{"formula": "α-cristobalite SiO2(101) surface with 4.9 single silanol groups per nm²", "case": "Cl atom (in Cl2HHfSe; bonded to Hf; one of 2 alike) of the adsorbed product of the step O-HfCl3* + H2Se → O-HfCl2(SeH)* + HCl (earlier: HfCl4 binds at O-H and loses Cl as HCl), 0.61 nm⁻² coverage", "xc": "HSE06 ΔSCF on r²SCAN+rVV10 geometries", "remark": "not checked against measurements; the product may have lower forms", "Cl 2p3/2 binding energy shift relative to Cl bonded to Hf in gas-phase HfCl4 [eV]": -1.51}
{"formula": "amorphous Ta2O5 surface with an OH density of 4.7 nm⁻²", "case": "tetrakis(dimethylamido)hafnium adsorbed on a full inhibitor layer of trimethoxy(propyl)silane (bound by Si(nPr)(OMe)3 + H* → SiC5H13O2* + CH4O; 1.6 per nm²), simulation cell cross-section 1.27 nm²", "xc": "r²SCAN+rVV10", "remark": "not checked against measurements; one patch of a glass that a learned potential made; the slab has a lower form", "adsorption energy of the intact molecule, negative when bound [eV]": -0.90}
{"formula": "a 5-layer stack of WS2 in AbA BcB AbA BaB CbC stacking", "case": "sites lettered from the bottom, anions in capitals", "xc": "HSE06 on r²SCAN+rVV10 geometries", "remark": "not checked against measurements", "mean on-site electrostatic potential of layer 2 with respect to that of layer 1 (layers labeled from the bottom) [mV]": -41.4, "mean on-site electrostatic potential of layer 3 with respect to that of layer 2 (layers labeled from the bottom) [mV]": 48.7, "mean on-site electrostatic potential of layer 4 with respect to that of layer 3 (layers labeled from the bottom) [mV]": 0.2, "mean on-site electrostatic potential of layer 5 with respect to that of layer 4 (layers labeled from the bottom) [mV]": 42.0}
{"formula": "dissociation step *CHCCHCCH → *CHCCH + *CHC on the (321) facet of Mo", "xc": "rev-vdW-DF2", "remark": "this method missed its lab check", "intrinsic activation energy of the surface step, from the adsorbed reactant [eV]": 0.81}
{"formula": "ZrO2(001) thin-film capacitor (monoclinic P21/c phase, Ru(0001) electrodes, short-circuited)", "case": "8 cation planes thick, clamped to the polar phase's lattice, twofold axis a along the polar phase's long axis, hcp Ru strained to fit the film, abrupt single-domain model", "xc": "PBEsol with a finer k-mesh on r²SCAN+rVV10 geometries", "remark": "the same calculation in HSE06 missed its lab check; the electrode is strained by up to 5.5%", "(φn,top + φn,bottom)/2 [eV]": 0.93, "valence band offset to the electrode Fermi level, averaged over both interfaces [eV]": 2.71}
{"formula": "wurtzite ZnO", "sg": "P63mc", "case": "S on O's site, neutral, 1e20 defects/cm³", "xc": "HSE06 (partly with r²SCAN force constants) + T-matrix and Boltzmann transport", "remark": "the same calculation in r2SCAN missed its lab check; the longest shear waves are probably too slow", "average phonon-defect relaxation rate 1/τ at 0.5 THz, force-constant change only [ns⁻¹]": 0.0065, "average phonon-defect relaxation rate 1/τ at 1 THz, force-constant change only [ns⁻¹]": 0.095}
{"formula": "sphalerite-type Al0.75Sc0.25N with Lu occupying 2.08% of the cation sublattice", "case": "0 GPa, Al35Sc12LuN48 quasirandom supercell, single configuration", "xc": "r2SCAN", "remark": "not checked against measurements", "unit-cell parameter a [angstrom]": 4.512}
{"formula": "CH3CHCHCH2 adsorbed on Ir(111)", "xc": "optB88-vdW//rev-vdW-DF2", "remark": "the same calculation in rev-vdW-DF2 missed its lab check", "reaction energy of formation from gaseous CH4 and gaseous H2 [eV]": 2.08}
{"formula": "gas-phase reaction Mo(C4H6)(CO)4 → Mo(CO)4 + butadiene", "case": "C4H6: butadiene", "xc": "a collision-limit estimate on ωB97M(2)//PBE0-D3(BJ)", "remark": "not checked against measurements", "maximum possible log10 k∞ at 200 °C, k∞ in s⁻¹": -5.7, "maximum possible log10 k∞ at 300 °C, k∞ in s⁻¹": -1.3, "maximum possible log10 k∞ at 400 °C, k∞ in s⁻¹": 1.8}
{"formula": "amorphous SiBCN with 8 at.% H (Si28B24N54C8H10 model)", "case": "one Kr atom, migration saddle point at a single cell's bottleneck, within a ring of 8 Si, 3 B and 11 N, nearest atom of the unperturbed glass 1.94 Å from the center, Kr–H the shortest contact at 2.37 Å", "xc": "r²SCAN+rVV10", "remark": "the glass is a bond-switching model", "maximum guest harmonic frequency in the frozen-host approximation [1/cm]": 220, "2nd highest harmonic frequency from the guest-only partial Hessian [1/cm]": 110}
{"formula": "O2 on CH2CHCH2/Rh(111) at a precoverage of 3.0 CH2CHCH2/nm²", "case": "cell cross-section 1.01 nm^2", "xc": "RPBE//rev-vdW-DF2", "remark": "the same calculation in rev-vdW-DF2 missed its lab check on clean surfaces", "adsorption energy E_ads (negative = bound) [eV]": -0.83}
{"formula": "uncharged aqueous species [TiF(OH)3(H2O)2]", "case": "S = 0 state in a distorted octahedral environment", "xc": "ωB97M-V/SMD//B3LYP-D4 with no outer waters", "highest occupied molecular orbital (HOMO) energy [eV]": -11.043, "E_LUMO (possibly a diffuse state) [eV]": 0.567, "Gibbs energy of solvation in a continuum solvent [kJ/mol]": -130.2, "molecular electric dipole moment [D]": 9.76}
{"formula": "WSi2", "sg": "I4/mmm", "case": "free-standing 1.36 nm thick (110) film, 6 atomic layers, 300 K, current along [1-10]", "xc": "RPBE on rescaled r²SCAN geometries", "remark": "not checked against measurements", "ballistic conductance per unit width [G₀/nm]": 8.12, "Sharvin conductance per unit cross section GSh/A [×10¹⁵ S/m²]": 0.457, "per-area ballistic conductance ratio (G/A)/(G/A)_bulk": 3.44, "(σ/τ)/(σ/τ)_bulk at equal constant τ": 1.63}
{"formula": "SiH2Cl2 adsorbed on Si-terminated CoSi2(111) precovered with 5.4 SiCl per nm²", "case": "1.12 nm² cell", "xc": "optB88-vdW//rev-vdW-DF2", "remark": "the same calculation in rev-vdW-DF2 missed its lab check on clean surfaces", "adsorption energy E_ads (negative = bound) [eV]": -0.66, "adsorption energy difference from the bare surface (positive if weaker) [eV]": -0.22}
{"formula": "gas-phase reaction Zr(NMe2)2(OH)2 → Zr(NMe2)(OH)2 + NMe2", "xc": "ωB97M(2)//PBE0-D3(BJ)", "remark": "not checked against measurements", "bond dissociation enthalpy at 298 K [kJ/mol]": 355.4}
{"formula": "fluorinated α-Al2O3(0001), with 15.3 F per nm²", "case": "reaction Al(acac)3* → Al vacancy + Al(acac)3(g) at a top Al atom (originally bonded to 3 O and 3 F), 1.37 nm² cell", "xc": "r²SCAN+rVV10", "remark": "not checked against measurements; a state may be metastable", "etch product desorption energy [eV]": 1.22}
{"formula": "Ta(NtBu)(NEt2)3 adsorbed on bare NiSi(010), in the setting Pnma, whose b is the shortest axis", "case": "associative (non-dissociative) adsorption at 0.44 nm⁻²", "xc": "r²SCAN+rVV10", "remark": "the thin slab distorts; the surface is metastable, as it has a lower form", "Bader net charge on the adsorbed molecule or its fragments [e]": -0.14, "change in surface work function due to the adsorbate [eV]": -1.19}
{"formula": "amorphous In-Ga-Zn oxide (In:Ga:Zn = 2:1:2)", "case": "O atom (of a hydroxyl; neighbours In at 2.21 Å (which has 6 O), In at 2.32 Å (6 O), In at 2.34 Å (5 O); H at 0.993 Å; 0.99 Å from the defect) at interstitial H (charge +1; as a hydroxyl; nearest metals In at 2.5 Å, Ga at 2.7 Å, In at 2.7 Å, In at 2.9 Å and Ga at 2.9 Å), 1 eV broadening, energy scale calibrated to ZnO's measured peak", "xc": "r²SCAN with half a core hole", "remark": "not checked against measurements; a learned potential made the glass", "O K-edge σ_abs at peak 1 of 2 [Mb]": 0.88, "σ_abs at O K-edge peak 2 of 2 [Mb]": 1.43}
{"formula": "GaAs", "sg": "No. 216", "case": "slip by 1/2[1-10] on the (111) plane, shuffle set, n = 10×10²⁰ cm⁻³", "xc": "LDA on r²SCAN geometries", "remark": "not checked against measurements", "γus (normal relaxation only) [mJ/m²]": 902}
{"formula": "Si(CH3)2(OH)–OH + HF·H3O⁺ (aqueous Si–O cleavage, low-k OSG cluster model)", "case": "direct reaction with 1 M pre-associated etchant without forming an adduct, 3 extra explicit solvent waters", "xc": "ωB97M-V/SMD//B3LYP-D4", "remark": "this method missed its lab check", "effective activation Gibbs energy at 25 °C (maximum rise above the lowest preceding minimum, reactants included) [kJ/mol]": 56.8, "log10 of the per-bond transition state theory rate in s⁻¹ at 25 °C with 1 M preformed etchant complex": 2.8}
{"formula": "monoclinic ZrO2", "sg": "P21/c", "case": "Cl on O's site next to a vacancy of O, charge -2, spin 1/2, on the O site with 4 Zr at a mean 2.21 Å and the O site with 3 Zr at a mean 2.09 Å, about C1 symmetry, nucleus: Zr with 6 O at 2.10 to 2.30 Å, with the most spin", "xc": "DD-PBE0 on HSE06 geometries", "remark": "hardly checked against measurements for such a metal; much of the isotropic part may be the PAW potential's error; the isotropic part is numerically unsure by about 3 MHz; the orbital term is left out, and may be large; the isotropic part lacks core polarization", "isotropic ⁹¹Zr HFCC [MHz]": 31.8}
{"formula": "the reaction Ir(Cp)* + H* → Ir* + CpH* on Al/Ir-terminated IrAl(110)", "xc": "r²SCAN+rVV10//rev-vdW-DF2", "remark": "this method puts whole depositions too far uphill", "surface reaction energy ΔE, each adsorbate in its own cell [eV]": 0.90}
{"formula": "an extra Zn atom in organosilicate glass (SiCOH) with two methyl groups to three Si", "case": "charge +2, Fermi level at mid-gap, mean over cells' lowest sites", "xc": "r2SCAN", "remark": "not checked against measurements; the glass is a bond-switching model", "dissolution energy relative to bulk Zn [eV]": 3.56, "incorporation energy relative to an isolated Zn atom [eV]": 2.09}
{"formula": "Ni(tmeda)Cl2 adsorbed on Si-terminated NiSi2(111)", "case": "tmeda: tetramethylethylenediamine", "xc": "detailed balance with unit sticking on optB88-vdW//rev-vdW-DF2", "remark": "the same calculation in rev-vdW-DF2 missed its lab check on binding energies; some starts fell apart, so it may be short-lived", "desorption rate constant at 200 °C, log10(k/s⁻¹)": -1.2, "desorption rate constant at 300 °C, log10(k/s⁻¹)": 1.9, "desorption rate constant at 400 °C, log10(k/s⁻¹)": 4.0}